Formula & Space group & Theory & Remark & γ_surf [J m-2] \\
\hline
(100)-oriented CsZnInAs2 surface & C2/m & r2SCAN+rVV10 & may be polar & 0.8 \\